First-principles data

Within GGA-PBEsol, the (001) surface of LaMnSi2 in Cmcm (8.0 Å film) is found to have a WF of 3.70 eV.